Calculated properties

Ni5Ir (C2/m, #12), (1 0 0) slab, 15.0 Å thick film by DFT-PBEsol → total magnetic moment per atom 0.55 μB/atom
WMo3S8 (Imm2, #44) by rVV10 → E_f -0.95 eV per atom
Pt2Se3S (C2/m, #12) by MS-PBEl → density of states within about 0.4 eV of the Fermi energy 0.233 states/eV per atom
YCaS2 (R-3m, #166), Ta at the Ca position, 1/7 substitution by DFT-r2SCAN → unit-cell parameter a 3.925 Å, lattice parameter c 19.22 Å, doped-site bond distance d_avg, averaged over the 6 nearest neighbours 2.722 Å, lattice volume change on a per-atom basis -2.297 %
B20 cobalt monosilicide, Be at the Si position, 25% Be-doped by rSCAN → total spin magnetic moment of the cell 2.059 Bohr magnetons, largest single-site spin moment (m_max) 0.629 Bohr magnetons
cadmium diarsenide (CdAs2) (I4122, #98), Mn at the As position, 1/16 substitution by DFT-PBEsol → total spin magnetic moment of the cell 4 Bohr magnetons, largest single-site spin moment (m_max) 3.414 Bohr magnetons
In5Ag (P4/mmm, #123), (1 1 0) slab, 9.2 Å thick film by HISS → calculated E_gap 0.00 eV
A15 Nb3Ge (Pm-3n), Ta substituting for Ge, 1 in 8 by DFT (LDA) (remark: doubtful: it includes the strain energy of another functional's geometry) → ΔE_sub 0.59 eV
PbCs2F6 (P-3m1, #164) by DFT (LDA) (remark: doubtful: it includes the strain energy of another functional's geometry) → E_f -2.60 eV per atom
Ta2BaKO6 (Fm-3m, #225), neutral N at an interstitial site, supercell size: 30 atoms, reference: pure elements by DFT-HSE06 (remark: doubtful: it includes the strain energy of another functional's geometry) → formation energy 3.14 eV
Ag2CdSiSeTe3 (Cm), neutral Si vacancy, 32-atom cell by DFT-HSE06 → calculated largest Eg near the Fermi energy 0.830 eV, calculated occupied-unoccupied gap 0.000 eV
tolovkite (IrSbS) (P213, #198), (0 0 1) slab, 9.0 Å thick film by DFT-PBEsol → electron affinity (EA) 4.69 eV
MgRuNiGa (F-43m), (110) surface, 8.4 Å film by HISS (remark: doubtful) → density of states within about 0.2 eV of the Fermi energy 0.389 states/eV per atom
HfGeS (P4/nmm, #129), (1 0 0) slab, 9.0 Å thick film by DFT-HSE06 (remark: doubtful: it includes the strain energy of another functional's geometry) → specific surface energy 1.32 J m-2
TlLa2NaSeS3 (Pm, #6) by PET-OMat-S (machine-learned potential) → E_f -1.66 eV per atom
Ba3Sr2Ca (Cmmm), neutral O interstitial, 24-atom cell by rMS-RPBEl → density of states within about 0.4 eV of the Fermi energy 1.399 states/eV per atom
MgZnAl (P-62m) by DFT-HSE06 (remark: doubtful: it includes the strain energy of another functional's geometry) → E_f -0.04 eV per atom
wolframite-type indium orthoniobate, Bi at the In position, 1/4 substitution by DFT-PBEsol → ΔE_sub 1.09 eV
InPbCsCl6 (P312, #149), Sn at the Pb position, 1/6 substitution by DFT-PBEsol → ΔE_sub 0.43 eV
PdCoFeMn (P4mm, #99), (1 1 0) slab, 5.8 Å thick film by DFT-HSE06 → calculated E_gap 0.00 eV
Zn2BeSeTe2 (P3m1, #156), (11-20) slab, 10.2 Å thick film by DFT (LDA) → E_vac − E_VBM 5.59 eV
CaCuAl (I4/mmm), neutral Cu interstitial, 30-atom cell, from the pure elements by DFT-HSE06 (remark: doubtful: it includes the strain energy of another functional's geometry) → formation energy 0.71 eV
GdOCl (P4/nmm), (100) surface, 5.8 Å film by HSE03 → calculated E_gap 4.62 eV
Al3GaBAs5 (R3m, #160) by DFT-HSE06 → calculated largest Eg near the Fermi energy 0.883 eV, calculated occupied-unoccupied gap 0.883 eV